Calculated properties

Within r²SCAN+rVV10, monoclinic NbMnS4 (space group P2/m, no. 10) is found to have an average Bader volume of Mn of 9.4 Å³, an average Bader volume of Nb of 11.8 Å³ and an average Bader volume of S of 24.5 Å³.
cubic SnRhNiMn (space group F-43m, no. 216) was studied in r2SCAN, where its average Bader volume of Mn equals 11.1 Å³, its average Bader volume of Ni equals 13.2 Å³, its average Bader volume of Rh equals 18.0 Å³ and its average Bader volume of Sn equals 16.3 Å³.
trigonal PuTl2Br6 (space group P-31m, no. 162) was studied in r²SCAN+rVV10, where its average Bader volume of Tl equals 32.9 Å³, its average Bader volume of Pu equals 19.3 Å³ and its average Bader volume of Br equals 39.8 Å³.
monoclinic Ag2As2O7 (space group C2/m, no. 12) was studied in r2SCAN, where its average Bader volume of Ag equals 16.7 Å³, its average Bader volume of As equals 7.8 Å³ and its average Bader volume of O equals 15.0 Å³.
monoclinic PdCoV (space group C2/m, no. 12) was studied in r2SCAN, where its average Bader volume of V equals 9.7 Å³, its average Bader volume of Co equals 12.3 Å³ and its average Bader volume of Pd equals 16.7 Å³.
orthorhombic Au2Pd3Mg (space group Cmmm, no. 65) was studied in r2SCAN, where its average Bader volume of Mg equals 5.4 Å³, its average Bader volume of Pd equals 17.3 Å³ and its average Bader volume of Au equals 19.1 Å³.
Within r²SCAN+rVV10, hexagonal Zr2Cs3Cl9 (space group P63/mmc, no. 194) is found to have an average Bader volume of Cs of 36.4 Å³, an average Bader volume of Zr of 13.2 Å³ and an average Bader volume of Cl of 31.3 Å³.
tetragonal CaRb2I2Br2 (space group I4/mmm, no. 139) was studied in r²SCAN+rVV10, where its average Bader volume of Rb equals 31.4 Å³, its average Bader volume of Ca equals 13.2 Å³, its average Bader volume of I equals 62.2 Å³ and its average Bader volume of Br equals 39.9 Å³.
Within r²SCAN+rVV10, monoclinic ZnHg2Br6 (space group C2/c, no. 15) is found to have an average Bader volume of Hg of 23.3 Å³, an average Bader volume of Zn of 13.6 Å³ and an average Bader volume of Br of 36.3 Å³.
rhombohedral NbSe2 (niobium diselenide) (space group R-3m, no. 166) was studied in r²SCAN+rVV10, where its average Bader volume of Nb equals 13.4 Å³ and its average Bader volume of Se equals 27.1 Å³.
Within r²SCAN+rVV10, MgTm2Se4 spinel is found to have an average Bader volume of Tm of 15.0 Å³, an average Bader volume of Mg of 7.1 Å³ and an average Bader volume of Se of 37.6 Å³.
Within r2SCAN, tetragonal FeMnZr2 (space group P4/mmm, no. 123) is found to have an average Bader volume of Zr of 16.0 Å³, an average Bader volume of Mn of 19.4 Å³ and an average Bader volume of Fe of 19.7 Å³.
Within r2SCAN, Y2Pd3AlSi4 (space group P-4m2) is found to have an average Bader volume of Y of 15.1 Å³, an average Bader volume of Pd of 21.0 Å³, an average Bader volume of Al of 7.2 Å³ and an average Bader volume of Si of 17.7 Å³.
tetragonal Zn5Ag3Sr2 (space group P-4m2, no. 115) was studied in r2SCAN, where its average Bader volume of Sr equals 19.7 Å³, its average Bader volume of Ag equals 24.6 Å³ and its average Bader volume of Zn equals 19.9 Å³.
monoclinic Sb2F7 (space group P21/m, no. 11) was studied in r²SCAN+rVV10, where its average Bader volume of Sb equals 15.1 Å³ and its average Bader volume of F equals 14.6 Å³.
monoclinic BiY4PSe2 (space group P2/m, no. 10) was studied in r²SCAN+rVV10, where its average Bader volume of Y equals 16.1 Å³, its average Bader volume of Bi equals 39.7 Å³, its average Bader volume of P equals 32.2 Å³ and its average Bader volume of Se equals 33.0 Å³.
tetragonal PdSi (palladium monosilicide) (space group P4/nmm, no. 129) was studied in r2SCAN, where its average Bader volume of Pd equals 16.4 Å³ and its average Bader volume of Si equals 12.0 Å³.
Within r2SCAN, cubic ReMgPb2O6 (space group Fm-3m, no. 225) is found to have an average Bader volume of Pb of 19.2 Å³, an average Bader volume of Mg of 4.5 Å³, an average Bader volume of Re of 8.9 Å³ and an average Bader volume of O of 12.3 Å³.
L21 InAg2Ho was studied in r2SCAN, where its average Bader volume of Ho equals 16.3 Å³, its average Bader volume of Ag equals 22.1 Å³ and its average Bader volume of In equals 22.1 Å³.
Pd4PtCu7 (space group P-3m1) was studied in r2SCAN, where its average Bader volume of Pd equals 15.0 Å³, its average Bader volume of Pt equals 16.1 Å³ and its average Bader volume of Cu equals 11.6 Å³.
tetragonal AlCuY2 (space group P4/mmm, no. 123) was studied in r2SCAN, where its average Bader volume of Y equals 17.2 Å³, its average Bader volume of Cu equals 24.9 Å³ and its average Bader volume of Al equals 29.8 Å³.
Within r2SCAN, rhombohedral ZnMg3Sr2 (space group R-3m, no. 166) is found to have an average Bader volume of Sr of 23.7 Å³, an average Bader volume of Mg of 27.8 Å³ and an average Bader volume of Zn of 42.8 Å³.
trigonal Zn2Sr2O2TeS (space group P3m1, no. 156) was studied in r2SCAN, where its average Bader volume of Sr equals 18.6 Å³, its average Bader volume of Zn equals 14.1 Å³, its average Bader volume of O equals 18.2 Å³, its average Bader volume of Te equals 38.7 Å³ and its average Bader volume of S equals 29.8 Å³.
Sn2TeSe (space group R3m) was studied in r²SCAN+rVV10, where its average Bader volume of Sn equals 27.3 Å³, its average Bader volume of Te equals 39.0 Å³ and its average Bader volume of Se equals 31.3 Å³.